Simulation summary

According to DFT-r2SCAN, HfNi₄Ru (F4̄3m) has an electronic density of states N(EF) with SO coupling of 1.26 per eV per atom and a cohesive energy with SOC of 5.34 eV per atom. According to DFT-r2SCAN, YMgPt₄Ga₂ (R3̄m) has an electronic density of states N(EF) with SO coupling of 0.45 per eV per atom. According to DFT-r2SCAN, UNpN₂ (R3̄m) has an electronic density of states N(EF) with SO coupling of 0.82 per eV per atom. According to DFT-r2SCAN, TaFe₄Ir (F4̄3m) has an electronic density of states N(EF) with SO coupling of 1.03 per eV per atom and a cohesive energy with SOC of 5.55 eV per atom. At the DFT-r2SCAN level, Sr3Pt2 (R-3) shows an electronic density of states N(EF) with SO coupling of 0.42 per eV per atom. According to DFT-r2SCAN, MgMn3Pt12 (P4/mmm) has an electronic density of states N(EF) with SO coupling of 0.77 per eV per atom and a cohesive energy with SOC of 5.09 eV per atom. According to DFT-r2SCAN, FePd₆Pt₂ (P4₂/mnm) has an electronic density of states N(EF) with SO coupling of 0.80 per eV per atom. According to DFT-r2SCAN, YScIr (P6̄2m) has an electronic density of states N(EF) with SO coupling of 1.12 per eV per atom and a cohesive energy with SOC of 5.64 eV per atom.